Simulation summary

- ordered SrMn2Si0.5Ge1.5 (space group Amm2, No. 38): SevenNet-l3i5 (machine-learned potential) (remark: doubtful: it relaxed to a cell whose proportions differ from the given one's by over 8%) E_form -0.3 eV/atom